Simulation summary

Compound, Case, Method, Remark, Relative stacking enthalpy (AbA BcB set to zero) [meV per unit cell], Interlayer spacing d (between the facing atomic planes) [Å]
WSSe bilayer (SWSe/SeWS from the bottom) with AbA AbA registry, "out-of-plane pressure of 8 GPa, stacking labeled bottom to top, anions in uppercase", rev-vdW-DF2, not checked against measurements; sensitive to the choice of valence shells, 312.98, 3.267